wurtzite aluminium nitride, Ir_Al, charge 0, spin 1, about C3v symmetry, nucleus: N with 3 Al at 1.85 to 1.88 Å and 1 Ir at 2.07 Å, 2.07 Å from the atom with the most spin, mean of 3 alike by HSE06 hybrid DFT → p-orbital spin population in the atom's PAW sphere 0.095 electrons
sapphire (aluminum(III) oxide), La_Al–V_O complex, charge +1, spin 1/2, about C1 symmetry, nucleus: O with 4 Al at 1.92 to 2.00 Å, 4.25 Å from the atom with the most spin by HSE06 hybrid DFT → p-orbital spin population in the atom's PAW sphere 0.011 electrons